At the r²SCAN+U level, ZnCrP2O7 (space group No. 2) shows a Zn a-axis RMS displacement at 298 K of 0.082 Å, a b-axis RMS displacement of Zn at 298 K of 0.079 Å, a root-mean-square displacement of zinc along the c axis at 298 K of 0.101 Å, a Cr a-axis RMS displacement at 298 K of 0.083 Å, a b-axis RMS displacement of Cr at 298 K of 0.068 Å and a root-mean-square displacement of chromium along the c axis at 298 K of 0.108 Å. At the r²SCAN+rVV10 and r²SCAN level, BaLaAuSeS2 (space group No. 63) shows an electron Fröhlich coupling constant of 2.13, an electron polaron stabilization energy of 52 meV, a m*_pol (electron) of 1.2 mₑ, a Fröhlich coupling constant α for holes of 2.16, a polaron binding energy E_p (holes) of 52 meV and a polaronic hole mass of 1.2 mₑ. According to r2SCAN, Ce3CuSiS7 (space group No. 173) (for T = 600 K) has a percentage ratio of third-order to harmonic forces under classical thermal sampling of 25, a percentage of the inverse lifetime of heat-carrying phonons due to four-phonon collisions of 8 and a wave-like tunneling share of κ_L in percent of 18. According to r2SCAN, Ti3Sn7O20 (space group No. 65) (for T = 600 K) has a κ_ph ∥ a of 7.3 W/m·K, a lattice thermal conductivity κ_l in the b direction of 6.8 W/m·K and a lattice thermal conductivity along [001] of 8.8 W/m·K.